formula	space group	system	functional	remark	work function [eV]
NbRhPt3	Cmcm	(001) surface, slab thickness = 5.8 Å	r²SCAN+SOC	-	4.9
ZrTi2Ni9	R-3m	(0001) surface, 12.5 Å film	PBEsol	-	5.0
KSmPdO3	C2/m	(100) surface, slab thickness = 6.3 Å	PBEsol	-	2.9
Y2HfP3	I4/mmm	(100) surface, slab thickness = 11.6 Å	HSE03	-	3.4
Ti2Nb3N5	C2/m	(010) surface, slab thickness = 6.5 Å	BLYP	-	2.4
CsCl-type uranium arsenide	-	(110) surface, slab thickness = 9.8 Å	HSE06	-	3.8
Nb5Bi	Cmmm	(100) surface, slab thickness = 6.9 Å	r2SCAN	-	4.4
FeCo5Zn2	I4/mmm	(100) surface, slab thickness = 7.9 Å	HSE06	-	4.6
FeCo5Ni2	I4/mmm	(100) surface, slab thickness = 3.5 Å	HSE06	doubtful: the cells may be in different spin or electronic states, so their differences needn't come from the stated change	4.0
NiAu2Zn3	-	(101) slab, thickness ≈ 9 Å, indices referred to the ordered cell	HSE03	-	4.3
Nb2Co7	-	(001) slab, t ≈ 12 Å, outermost Co atoms replaced with Ni	r2SCAN	doubtful	4.8
HfVS2Se2	-	2D slab	r2SCAN	-	6.0
NbCoTe2	Cmce	2D slab, number of layers: 2	HSE06+D3(BJ)	-	4.7
Sc2Pd2Ge	C2/c	(100) surface, slab thickness = 8.5 Å	SG4	-	3.1
Zr2TiNb2N5	I4mm	(110) surface, slab thickness = 4.4 Å	PBEsol	-	3.0
Fe2Co	I4/mmm	(110) surface, slab thickness = 9.9 Å	r²SCAN+rVV10	-	5.0
NbCoP	P-62m	(10-10) surface, slab thickness = 5.2 Å	r2SCAN	-	3.9
Ti3SiC	Pnma	(001) surface, slab thickness = 11.8 Å	N12	-	3.7
Ti2W3	-	(0001) slab, ~9 Å thick ({111} of the parent cubic lattice)	LDA	-	3.7
YAg2Al	Fm-3m	(110) surface, slab thickness = 4.8 Å	LDA	-	3.1
VPd3Cu2	-	(101) film, about 13 Å thick ({301} on the underlying tetragonal axes), with Au for the outermost Cu	r2SCAN	-	4.7
Ti5AlSb2	I4/mcm	(101) surface, 11.5 Å film	r2SCAN	-	3.9
Y3Sc2	R-3m	(11-20) surface, slab thickness = 5.1 Å	HSEsol	-	3.2
Ag4Al3	Immm	(100) surface, slab thickness = 6.1 Å	v2-sregTM	-	4.2
Zr2SSeTe2	Pm	sheet, 2 layers	rVV10	doubtful	5.0
Pt5Pd3	P4/mmm	(110) surface, slab thickness = 7.8 Å	optB88-vdW	-	5.7
TaPd	P4/mmm	(110) surface, 11.8 Å film	WC	-	4.1
TiRh8	-	(110) slab, approx. thickness: 11 Å, orientation: {100} (parent cubic basis), substitution: Pd for outermost Rh	PBEsol	-	4.9
BiTeSe4	P2/m	2D slab, number of layers: 2	r2SCAN	-	5.8
Sr2Pt2GaAl	Ibam	(110) surface, slab thickness = 11.4 Å	r2SCAN	-	3.0
Ta2NbWC3	R3m	(11-20) surface, slab thickness = 4.6 Å	HSE06	-	4.0
Fe3Al2B2	Cmmm	(110) surface, slab thickness = 11.4 Å	HSE06	doubtful	4.5